Crystal	Symmetry	System	observed	Functional	Remark	Result
LiBaF3	Pm-3m	-	band gap = 9.8 eV	DFT-LDA	-	calculated Eg^dir 6.603 eV
magnesium cadmium zinc sulfide MgCd2ZnS4	Pm, no. 6	+1.2% (001) biaxial strain	-	GGA-PBEsol	-	static dielectric constant κ 8.8
CdRuPBi	R3m	-	-	r²SCAN	doubtful: it includes the strain energy of another functional's geometry	enthalpy of formation 0.06 eV atom⁻¹
Ga4Al2As5Sb	Pm, no. 6	-	-	PET-MAD-S 1.6 (machine-learned potential)	-	cell volume per atom 23.9 Å³/atom
In2Te2S	R-3m, no. 166	-	-	PBE+D3(BJ)	-	enthalpy of formation -0.30 eV atom⁻¹
magnesium copper oxide MgCuO2	Pm, no. 6	-	-	SevenNet-0 (machine-learned potential)	-	enthalpy of formation -1.49 eV atom⁻¹
Co3NiSiSn	P3m1, no. 156	at the lattice parameters of Co3NiSiGe	-	GGA-PBEsol	-	average nearest-neighbor distance 2.307 Å; average distance from the Sn site to its 11 nearest neighbors 2.512 Å
BaAuInAs2	P3m1	-1.5% uniaxial strain along [0001]	-	GGA-PBEsol	-	mean lateral strain ε_lat 0.258 %